DFT results

monoclinic Co5Pt3Ge4 [No. 6] by DFT (r2SCAN) => average distance d_avg from Co to the 13 nearest atoms 2.690 Å, average distance d_avg from Pt to the 13 nearest atoms 2.737 Å